Simulation summary

L12 Ir₃Ta (Pm3̄m, #221) by DFT (PBEsol) -> density of states within about 0.4 eV of the Fermi energy 0.395 states/eV per atom, arithmetic mean of the Voigt and Reuss shear moduli 231.3 GPa, polycrystalline Young's modulus (Hill) 571.4 GPa, C11 591.5 GPa, C12 243.0 GPa, C44 279.7 GPa
In (Cmce, #64) by DFT (PBE) -> density of states within about 0.4 eV of the Fermi energy 0.322 states/eV per atom
B₆Ti₂V (R3̄m, #166) by WC -> density of states within about 0.4 eV of the Fermi energy 0.272 states/eV per atom
L12 Pd₃Pt by r2SCAN meta-GGA (remark: doubtful: the average over energy may be far from the value at the Fermi level itself, and can even change the other way) -> density of states within about 0.4 eV of the Fermi energy 1.530 states/eV per atom